Computed values

[r2SCAN+D3(BJ)] Hf5Te4 (101) surface (I4/m, No. 87), 7.0 Å thick film: surface energy = 1.36 J/m²
[r2SCAN meta-GGA] SrCl4 (100) surface (P-1, No. 2), 5.1 Å thick film: ionization energy = 7.88 eV
[DFT (PBEsol)] Cs2TeOF4 (Cmcm, No. 63), Bi substituting for Te (BiTe), 1 out of 4: computed widest gap near the Fermi level = 4.397 eV, computed gap between filled and empty levels = 0.481 eV
[DFT (PBEsol)] Bi2S2Se (Immm) (remark: without LO-TO splitting): highest zone-center phonon = 213 cm⁻¹
[r2SCAN meta-GGA] PaCl4 (001) surface (I41/amd, No. 141), 13.1 Å thick film (remark: doubtful: it includes the strain energy of another functional's geometry): surface energy = 0.03 J/m²
[DFT (PBEsol)] PdCs2H2 (I4/mmm, No. 139): Young's modulus (Hill average) = 11.11 GPa, Poisson's ratio (Hill average) = 0.373
[PBEsol+DMFT] thortveitite-type Mn2As2O7 (110) surface, 10.4 Å thick film (remark: not the ground state): largest lasting moment of a d shell in the paramagnet = 4.872 μB, largest instantaneous moment of a d shell = 4.885 μB
[MS1] AuPd (100) surface (Pmma, No. 51), 9.3 Å thick film: density of states within about 0.2 eV of the Fermi level = 0.851 states/eV per atom
[HISS] Fe9Y2La (R-3m, No. 166), neutral Fe-on-Y antisite defect (FeY), 36-atom supercell: density of states within about 0.4 eV of the Fermi level = 0.420 states/eV per atom, spin polarisation near the Fermi level = -37.26 %, net spin moment of the cell = 66.08 μB, largest spin moment on one atom = 3.120 μB
[DFT (PBEsol)] Ca2CdAsBi (010) surface (Cmc21, No. 36), 8.1 Å thick film: ionization energy = 3.00 eV
[r2SCAN+SOC] TaSe3 (P21/m, No. 11), Au substituting for Ta (AuTa) (site 1 of 2), 1 out of 12 (remark: doubtful: it includes the strain energy of another functional's geometry): substitution energy = 4.82 eV
[r2SCAN meta-GGA] cubic perovskite TlMgF3, Zn substituting for Tl (ZnTl), 1 out of 8: net spin moment of the cell = 1 μB, largest spin moment on one atom = 0.344 μB
[PET-OMat-S (machine-learned potential)] MoPt2-type Pt2W, Zr substituting for W (ZrW), 1 out of 9: substitution energy = -1.94 eV
[r2SCAN meta-GGA] Bi3Ca3As2PS3 (Cm, No. 8): shear modulus (Hill average) = 34.27 GPa, Young's modulus (Hill average) = 84.87 GPa, Poisson's ratio (Hill average) = 0.238, longitudinal speed of sound in a polycrystal = 4.241 km/s, transverse speed of sound in a polycrystal = 2.486 km/s, elastic Debye temperature = 278.6 K
[HSE06 hybrid DFT] Al2Ga2Mn3 (100) surface (C2/m, No. 12), 12.1 Å thick film: magnetic moment = 1.53 μB per atom
[AM05] Ru2CeGe2 (I4/mmm, No. 139), neutral Ge-on-Ru antisite defect (GeRu), 25-atom supercell: density of states within about 0.4 eV of the Fermi level = 1.876 states/eV per atom, spin polarisation near the Fermi level = 11.59 %, net spin moment of the cell = 0.802 μB, largest spin moment on one atom = 0.154 μB